{"formula": "MgCd2S2Te", "sg": "P3m1", "case": "(11-20) surface, 4.2 Å film", "xc": "PBEsol+D3", "electron affinity [eV]": 3.19}
{"formula": "LaCuW2O8", "sg": "P-1", "case": "N substituting for O (site 7 of 8), 1 in 16", "xc": "HSE", "lattice constant a [Å]": 7.160, "lattice constant b [Å]": 7.399, "lattice constant c [Å]": 7.629, "mean distance from the doped site to its nearest neighbour [Å]": 1.761, "change in volume per atom [%]": -1.111}